1. underdense amorphous InGaZnO$_{4}$ of density 4.75 g/cm³, Ga atom (bonded to 4 O; 3.64 Å from the defect) at an O vacancy (charge 0; the missing O was bonded to 1 In and 2 Ga; nearest metals In at 1.6 Å, Ga at 1.6 Å, Ga at 2.5 Å, Ga at 3.3 Å and Ga at 3.6 Å): LAK on r2SCAN geometries (remark: such values missed their lab check; a learned potential made the glass; includes a lasting rearrangement of the glass) ⁷¹Ga C_Q -15.5 MHz